DFT results

SCAN+rVV10 gives Mn6Ge2P (P-62m) (non-spin-polarized) a cell volume per atom of 11 A^3/atom.

DFT-PBEsol gives AgCuAu3Sn3 (P3m1) (biaxially strained by -3% in the (10-10) plane) a cell volume per atom of 20 A^3/atom.

DFT-r2SCAN predicts that CoCu11 (C2/m) has a cell volume per atom of 11 A^3/atom.

HSE06+D3 predicts that Sc2CI2 (P-3m1) (biaxially strained by -1.5% in the (0001) plane) has a cell volume per atom of 23 A^3/atom.

DFT-PBEsol gives Ga3SbAs2 (I-4m2) a cell volume per atom of 25 A^3/atom.

DFT-r2SCAN predicts that RbK2Tl3I6 (C2/m) has a cell volume per atom of 45 A^3/atom.

DFT-PBEsol gives CuTiF6 (I4/m) a cell volume per atom of 14 A^3/atom.

MACE-MPA-0 (machine-learned potential) gives Ba2YZrO6 (C2/m) (biaxially strained by +2.25% in the (010) plane) a cell volume per atom of 17 A^3/atom.

rev-vdW-DF2 predicts that HfMoSn2Se8 (C2/m) (biaxially strained by -1.5% in the (010) plane) has a cell volume per atom of 24 A^3/atom.

DFT-HSE06 predicts that Mg2ZnSe2Te (Cmc21) has a cell volume per atom of 27 A^3/atom.

PET-MAD-S 1.6 (machine-learned potential) gives V5Pb (Cmmm) a cell volume per atom of 15 A^3/atom.

DFT-r2SCAN gives TiFe4In (F-43m) (remark: doubtful) a cell volume per atom of 14 A^3/atom.